{"compound": "cubic diamond (carbon)", "system": "iron interstitial defect, charge -2, no free-carrier scattering, 1e20 defects/cm³", "method": "HSE06 (partly with r2SCAN force constants) + T-matrix and Boltzmann transport", "remark": "the same calculation in r2SCAN missed its lab check on dopants that give free carriers; from a small supercell, whose images affect the defect strongly", "mean phonon-defect scattering rate at 4 THz (force-constant perturbation only) [ns⁻¹]": 0.80, "mean phonon-defect scattering rate at 6 THz (force-constant perturbation only) [ns⁻¹]": 4.6, "mean phonon-defect scattering rate at 8 THz (force-constant perturbation only) [ns⁻¹]": 18, "mean phonon-defect scattering rate at 12 THz (force-constant perturbation only) [ns⁻¹]": 120, "mean phonon-defect scattering rate at 16 THz (force-constant perturbation only) [ns⁻¹]": 260, "mean phonon-defect scattering rate at 24 THz (force-constant perturbation only) [ns⁻¹]": 200}
{"compound": "bixbyite indium(III) oxide", "space_group": "Ia-3", "system": "aluminum interstitial defect, charge +3, no free-carrier scattering, 1e20 defects/cm³", "method": "HSE06 (partly with r2SCAN force constants) + T-matrix and Boltzmann transport", "remark": "the same calculation in r2SCAN missed its lab check on dopants that give free carriers; the defect's scattering is probably a little low", "mean phonon-defect scattering rate at 0.5 THz (force-constant perturbation only) [ns⁻¹]": 0.25, "mean phonon-defect scattering rate at 1 THz (force-constant perturbation only) [ns⁻¹]": 5.6, "mean phonon-defect scattering rate at 1.5 THz (force-constant perturbation only) [ns⁻¹]": 49, "mean phonon-defect scattering rate at 2 THz (force-constant perturbation only) [ns⁻¹]": 110, "mean phonon-defect scattering rate at 3 THz (force-constant perturbation only) [ns⁻¹]": 150, "mean phonon-defect scattering rate at 4 THz (force-constant perturbation only) [ns⁻¹]": 150}
{"compound": "wurtzite aluminum nitride", "system": "cobalt-for-aluminum substitution, neutral, 4 unpaired electrons, 1e20 defects/cm³", "method": "r2SCAN + T-matrix and Boltzmann transport", "remark": "this method missed its lab check; leaves out scattering by the defect's spin or reorientation", "mean phonon-defect scattering rate at 2 THz (force-constant perturbation only) [ns⁻¹]": 0.11, "mean phonon-defect scattering rate at 3 THz (force-constant perturbation only) [ns⁻¹]": 0.56, "mean phonon-defect scattering rate at 4 THz (force-constant perturbation only) [ns⁻¹]": 1.8, "mean phonon-defect scattering rate at 6 THz (force-constant perturbation only) [ns⁻¹]": 35, "mean phonon-defect scattering rate at 8 THz (force-constant perturbation only) [ns⁻¹]": 56, "mean phonon-defect scattering rate at 12 THz (force-constant perturbation only) [ns⁻¹]": 42}
{"compound": "ZnInGaO₄ (indium gallium zinc oxide)", "space_group": "R3m", "system": "aluminum-for-zinc substitution, ordered model, charge +1, no free-carrier scattering, 1e20 defects/cm³", "method": "HSE06 (partly with r2SCAN force constants) + T-matrix and Boltzmann transport", "remark": "the same calculation in r2SCAN missed its lab check on dopants that give free carriers; the defect's scattering is probably a little low; the real, disordered material conducts heat much less well", "mean phonon-defect scattering rate at 0.5 THz (force-constant perturbation only) [ns⁻¹]": 0.0063, "mean phonon-defect scattering rate at 1 THz (force-constant perturbation only) [ns⁻¹]": 0.098, "mean phonon-defect scattering rate at 1.5 THz (force-constant perturbation only) [ns⁻¹]": 0.60, "mean phonon-defect scattering rate at 2 THz (force-constant perturbation only) [ns⁻¹]": 2.6, "mean phonon-defect scattering rate at 3 THz (force-constant perturbation only) [ns⁻¹]": 18, "mean phonon-defect scattering rate at 4 THz (force-constant perturbation only) [ns⁻¹]": 27}
{"compound": "3C-SiC", "space_group": "F-43m", "system": "Gd on C's site, charge +3, Gd relaxed off the site, no free-carrier scattering, 1e20 defects/cm³", "method": "r2SCAN + T-matrix and Boltzmann transport", "remark": "this method missed its lab check on dopants that give free carriers; the defect's scattering is probably a little low", "mean phonon-defect scattering rate at 2 THz (force-constant perturbation only) [ns⁻¹]": 0.54, "mean phonon-defect scattering rate at 3 THz (force-constant perturbation only) [ns⁻¹]": 5.2, "mean phonon-defect scattering rate at 4 THz (force-constant perturbation only) [ns⁻¹]": 170, "mean phonon-defect scattering rate at 6 THz (force-constant perturbation only) [ns⁻¹]": 99, "mean phonon-defect scattering rate at 8 THz (force-constant perturbation only) [ns⁻¹]": 230, "mean phonon-defect scattering rate at 12 THz (force-constant perturbation only) [ns⁻¹]": 190}
{"compound": "beta-gallium(III) oxide", "system": "copper-for-gallium substitution, octahedral Ga site, neutral, 2 unpaired electrons, 1e20 defects/cm³", "method": "r2SCAN + T-matrix and Boltzmann transport", "remark": "this method missed its lab check; leaves out scattering by the defect's spin or reorientation; the longest shear waves are probably too slow", "mean phonon-defect scattering rate at 1 THz (force-constant perturbation only) [ns⁻¹]": 0.066}
{"compound": "cubic boron arsenide", "space_group": "F-43m", "system": "phosphorus-for-boron substitution, neutral, 1e20 defects/cm³", "method": "PBEsol (partly with r2SCAN force constants) + T-matrix and Boltzmann transport", "remark": "the same calculation in r2SCAN missed its lab check; rough, as its electronic state depends on the k-points; the force constants are rough", "mean phonon-defect scattering rate at 1.5 THz (force-constant perturbation only) [ns⁻¹]": 7.1, "mean phonon-defect scattering rate at 2 THz (force-constant perturbation only) [ns⁻¹]": 77, "mean phonon-defect scattering rate at 3 THz (force-constant perturbation only) [ns⁻¹]": 150, "mean phonon-defect scattering rate at 4 THz (force-constant perturbation only) [ns⁻¹]": 82, "mean phonon-defect scattering rate at 6 THz (force-constant perturbation only) [ns⁻¹]": 63, "mean phonon-defect scattering rate at 8 THz (force-constant perturbation only) [ns⁻¹]": 49}
{"compound": "rock-salt magnesium oxide", "system": "carbon interstitial defect, neutral, 2 unpaired electrons, 1e20 defects/cm³", "method": "HSE06 (partly with r2SCAN force constants) + T-matrix and Boltzmann transport", "remark": "the same calculation in r2SCAN missed its lab check; leaves out scattering by the defect's spin or reorientation", "mean phonon-defect scattering rate at 2 THz (force-constant perturbation only) [ns⁻¹]": 6.3, "mean phonon-defect scattering rate at 3 THz (force-constant perturbation only) [ns⁻¹]": 41, "mean phonon-defect scattering rate at 4 THz (force-constant perturbation only) [ns⁻¹]": 140, "mean phonon-defect scattering rate at 6 THz (force-constant perturbation only) [ns⁻¹]": 190, "mean phonon-defect scattering rate at 8 THz (force-constant perturbation only) [ns⁻¹]": 220, "mean phonon-defect scattering rate at 12 THz (force-constant perturbation only) [ns⁻¹]": 220}